[r²SCAN+rVV10] Pt4CuBi4 intermetallic (P-6m2, no. 187): computed band gap = 0.00 eV
[DFT-r2SCAN] potassium zinc hydride (KZnH3) (Pm-3m, no. 221): computed band gap = 0.00 eV